Simulation summary

According to DFT-PBEsol, Sr₃Al₃Si₂SbO₁₄ in P321 (-0.75% biaxial strain in the (0001) plane) has an E(ε) − E(0) of 0.930 meV per atom and a mean in-plane stress σ_∥ (positive = tensile) of -1.331 GPa.
At the DD-RSH-CAM level, CS₂ in Pnma (at 2 GPa) shows a theoretical E_g^dir of 4.809 eV.
At the DFT (LDA) level, CoCu₂In₃ in P3̄m1 (remark: doubtful: it includes the strain energy of another functional's geometry) shows a heat of formation of 0.14 eV atom⁻¹.
According to r2SCAN+rVV10, Zr₂TiCrS₈ in P3̄m1 has a heat of formation of -1.49 eV atom⁻¹.
At the DFT-PBEsol level, CdCr₂GeO₆ in R3 (remark: without LO-TO splitting) shows a highest phonon wavenumber at q = 0 (without LO–TO splitting) of 631 1/cm.
At the DFT-PBEsol level, Na9PTe3 in Pm-3m (remark: doubtful) shows an orientationally averaged effective hole mass (harmonic average) of 1.052 m0.
At the PET-OMat-S (machine-learned potential) level, LaMnAl₄ in Pmma shows a lowest ω_opt(Γ) (< 0 if imaginary) of 94.87 1/cm.
At the DFT-r2SCAN level, TiNbPd₈ in P4/m (at 4 GPa) shows a theoretical electronic band gap of 0.00 eV.
At the PET-OMat-S (machine-learned potential) level, BaCo₃Ni₂ in P6/mmm shows a heat of formation of 0.30 eV atom⁻¹.
At the AM05 level, Mg₄Pt₃Hg in P4/mmm (remark: doubtful: it includes the strain energy of another functional's geometry) shows a heat of formation of -0.63 eV atom⁻¹.
According to MACE-MPA-0 (machine-learned potential), Ti₄TaAl₅ in P4/mmm (+1.6% biaxial strain in the (001) plane, other dimensions held) has an E(ε) − E(0) of 7.668 meV per atom and a mean in-plane stress σ_∥ (positive = tensile) of 4.547 GPa.
According to MS-B86bl, Cd₂Hg₄Se₃Te₃ in P3m1 has an average volume per atom of 32.6 Å^3/atom.